crystal & case & method & remark & atom-to-atom standard deviation σ of the Si 2p chemical shift (initial state) [eV] \\
\hline
SiO$_{2}$-covered Si(001) (model #2) & mean line of the regular Si atoms inside the Si in a stack & PBEsol on HSE06 geometries & one small model of the interface; the frozen core made Si's shifts 12% too large in test molecules & 0.09 \\